First-principles data

NaAlSi$_{3}$As$_{2}$ (space group No. 160)
functional: HSE06 hybrid DFT
calculated direct gap E$_{g}$^dir: 0.98 eV

LiInGa$_{2}$ (space group No. 123)
functional: isotropic Eliashberg theory in PBEsol
isotropic Eliashberg T$_{c}$: 4.4 K

WO$_{3}$ (space group No. 14)
functional: r²SCAN+U, of the electrons alone, at long wavelengths
birefringence magnitude: 0.272
refractive index: 2.297
observed: WO3 (phase not stated): refractive index = 2 (at 2000 nm, probably evaporated film)

Li$_{4}$CoH$_{4}$ (space group No. 87)
functional: r2SCAN meta-GGA
K$_{0}$: 44 GPa

Cr$_{4}$Ti$_{5}$GeO$_{18}$ (space group No. 1)
functional: HSEsol
calculated band gap: 3.11 eV

CoO$_{2}$(101) surface (space group No. 62)
functional: r2SCAN meta-GGA
surface energy σ: 1.59 J m⁻²

LaZn$_{2}$ (space group No. 74)
functional: r2SCAN meta-GGA
magnetic moment: 0.00 μB per atom

LiMgGeSi2N5 (space group P21)
functional: r2SCAN meta-GGA
atomic volume: 10.4 Å^3/atom

Nb$_{2}$CuAl$_{5}$ (space group No. 123)
functional: r2SCAN meta-GGA
formation enthalpy: -0.30 eV per atom

Cs$_{2}$Ag$_{3}$GaTe$_{4}$ (space group No. 72)
functional: HSE06 hybrid DFT
calculated band gap: 1.93 eV

orthorhombic Co$_{2}$P
functional: r2SCAN meta-GGA
magnetic moment: 0.00 μB per atom

wurtzite-derived BeCN$_{2}$
functional: DFT-LDA
TD-DFT reflectivity R at λ = 58.4 nm: 31.2 %
TD-DFT reflectivity R at λ = 30.4 nm: 3.01 %
TDDFT absorption depth at 58.4 nm: 4.5 nm
TDDFT absorption depth at 30.4 nm: 17.5 nm

Be5PoTe4 (space group I-4m2)
functional: r²SCAN+rVV10
formation enthalpy: -0.39 eV per atom

AgTe$_{3}$(11$\bar{2}$6) surface (space group No. 166)
functional: r²SCAN+rVV10
work function φ: 4.85 eV

CaAl$_{9}$Bi$_{2}$Sb$_{7}$Te (space group No. 160)
functional: HSE06 hybrid DFT
calculated direct gap E$_{g}$^dir: 0.79 eV

AlSbSe (space group No. 6)
functional: r²SCAN+rVV10
volumetric mass density: 4.29 g cm⁻³
energy relative to the most stable decomposition products: 51 meV atom⁻¹
cohesive energy E$_{c}$: 3.64 eV per atom